Simulation summary

| compound | system | functional | reacting Co···C separation at the transition state [angstrom] | reacting Co···Cu separation at the transition state [angstrom] | reacting C···Cu separation at the transition state [angstrom] |
|---|---|---|---|---|---|
| bare Cu(111) | reaction CoCp(CO)2 → Co(C5H5)(CO)* + CO* (CoCp(CO)2 = dicarbonyl(cyclopentadienyl)cobalt) at a full inhibitor layer of aniline (bound by aniline → C6H6N* + ½ H2; 5.4 per nm²), less one molecule per cell,, 1.48 nm² cell | r2SCAN+rVV10 | 2.92 | 2.56 | 1.84 |